First-principles data

## tetragonal CaLiBi (space group I4/mmm)
PET-OMAD-S (machine-learned potential) results
remark: without LO-TO splitting
ω_max(Γ): 289 cm⁻¹

## VWRhPt (space group Pmmm)
r2SCAN results
remark: without LO-TO splitting
ω_max(Γ): 236 cm⁻¹

## MgZn2O3 (space group I4/mmm)
PBEsol results
remark: without LO-TO splitting
ω_max(Γ): 514 cm⁻¹

## orthorhombic MnCoNi4 (space group Pmm2)
PET-OMat-S (machine-learned potential) results
remark: without LO-TO splitting
ω_max(Γ): 270 cm⁻¹

## tetragonal KZn2AlO4 (space group I-42m)
MACE-MPA-0 (machine-learned potential) results
remark: without LO-TO splitting
ω_max(Γ): 686 cm⁻¹

## trigonal Ga4N3As (space group P3m1), uniaxial [1-100] strain of +1.5%
PET-MAD-S 1.6 (machine-learned potential) results
remark: without LO-TO splitting
ω_max(Γ): 659 cm⁻¹

## rock-salt TiC (space group Fm-3m), +1.5% uniaxial strain along [110]
r2SCAN results
remark: without LO-TO splitting
ω_max(Γ): 517 cm⁻¹

## rhombohedral BeZnTe2 (space group R3m), ε_biax = +1.5% in the (0001) plane
PBEsol results
remark: without LO-TO splitting
ω_max(Γ): 464 cm⁻¹

## Al8P5Sb3 (space group Pm), +2.25% biaxial strain in the (010) plane
r2SCAN results
remark: without LO-TO splitting
ω_max(Γ): 431 cm⁻¹

## CaCl2-type platinic oxide, uniaxial [001] strain of -1.5%
SG4 results
remark: without LO-TO splitting
ω_max(Γ): 710 cm⁻¹
expt.: unstrained PtO2 (α, P-3m1): highest zone-centre phonon 560 cm⁻¹ (Eg, highest of Raman-active modes only, Raman scattering)

## orthorhombic Cd2HgSe3 (space group Imm2)
r2SCAN results
remark: without LO-TO splitting
ω_max(Γ): 188 cm⁻¹

## trigonal CdZn5S4Se2 (space group P3m1)
Stillinger-Weber (force field) results
remark: without LO-TO splitting
ω_max(Γ): 458 cm⁻¹